* C4H20MnN4Te2 (C2/c): r2SCAN+rVV10 energy above the hull (EAH) 59 meV per atom, cohesive energy 3.65 eV per atom, theoretical density 2.37 g/cm³, formation energy with SOC -0.251 eV per atom
* Bi2Ba2O5 (P2_1/c): r²SCAN energy offset between the first and second valence bands 0.03 eV